Simulation summary

Crystal	Case	Theory	Remark	Onset of the O K-edge absorption (where the cross-section reaches 0.25 Mb) [eV]	Centroid of the O K-edge absorption (over 528 to 548 eV) [eV]	Peak energy of the O K-edge absorption (1st of 3 peaks) [eV]	Peak energy of the O K-edge absorption (2nd of 3 peaks) [eV]	Peak energy of the O K-edge absorption (3rd of 3 peaks) [eV]
InGaZnO4 with an amorphous structure	O atom (neighbours Ga at 1.84 Å (which has 4 O), Ga at 1.95 Å (5 O), In at 2.12 Å (6 O)), no defects, quench no. 7, restructured to lower energy, spectral broadening 1 eV, energy calibration based on the experimental peak position of ZnO	r2SCAN with a full core hole	such values missed their lab check; a learned potential made the glass	532.10	538.81	534.5	537.4	541.6